crystal	space group	system	functional	remark	result
Mo3ZnN	Pm-3m, #221	-	PBE	-	N(E) within ~0.2 eV of EF 0.683 states/eV per atom
Sn2GePb	P3m1, #156	-	rSCAN	-	N(E) within ~0.2 eV of EF 0.103 states/eV per atom
ordered Hf0.6Zr0.4C	C2/m, #12	+1.6% strain applied along the [001] axis	r2SCAN	-	N(E) within ~0.2 eV of EF 0.127 states/eV per atom; strain energy per atom 4.274 meV atom⁻¹; uniaxial stress (tension positive) 6.912 GPa
ordered Zr0.5Hf0.5N	Pmmn, #59	with the lattice vectors of ZrTiN2	LDA	-	N(E) within ~0.2 eV of EF 0.269 states/eV per atom
NaNiSe2	C2/c, #15	-	r2SCAN	-	N(E) within ~0.2 eV of EF 0.619 states/eV per atom
Ba2CrVS6	P-3m1, #164	-	PBE	-	N(E) within ~0.2 eV of EF 0.359 states/eV per atom; spin polarization ratio near the Fermi energy 51.01 %; maximum local spin moment 2.186 μB
TiWS2Te2	P3m1, #156	-	r²SCAN+D3(BJ)	-	N(E) within ~0.2 eV of EF 0.289 states/eV per atom
ordered Ta0.75Nb0.25C	Cmmm, #65	-3% strain along [010], no Poisson relaxation	revTPSS	-	N(E) within ~0.2 eV of EF 0.321 states/eV per atom
Pd3In4Sn	P4mm	-	rev-vdW-DF2	doubtful	N(E) within ~0.2 eV of EF 0.395 states/eV per atom
CSi7	P3m1, #156	-	r2SCAN	-	N(E) within ~0.2 eV of EF 0.072 states/eV per atom
NbW2Mo	Pmmm, #47	[100], [001] shear strain component = +3.38%	r2SCAN	-	N(E) within ~0.2 eV of EF 0.397 states/eV per atom; mean magnitude of the group velocity on the Fermi surface 7.856 10⁵ m/s; strain energy per atom 5.379 meV atom⁻¹; shearing stress 3.170 GPa
LaAgSb2	P4/nmm, #129	+1.2% (100) biaxial strain	PBEsol	doubtful	N(E) within ~0.2 eV of EF 0.254 states/eV per atom
PdNi3	Cmmm	+1% uniaxial strain along [001]	PBE	-	N(E) within ~0.2 eV of EF 1.677 states/eV per atom; spin polarization ratio near the Fermi energy -80.23 %; maximum local spin moment 0.748 μB; strain energy per atom 0.685 meV atom⁻¹; uniaxial stress (tension positive) 1.872 GPa
PbGa4	P4/nbm	-	AM05	-	N(E) within ~0.2 eV of EF 0.453 states/eV per atom
MnAuNiIn	F-43m, #216	[110], [001] shear strain component = +2.25%	vdW-DF	-	N(E) within ~0.2 eV of EF 0.569 states/eV per atom; mean magnitude of the group velocity on the Fermi surface 5.727 10⁵ m/s; spin polarization ratio near the Fermi energy -31.29 %; maximum local spin moment 3.693 μB
Ti2CdN2	P4mm, #99	P = 10 GPa	PBE	-	N(E) within ~0.2 eV of EF 0.445 states/eV per atom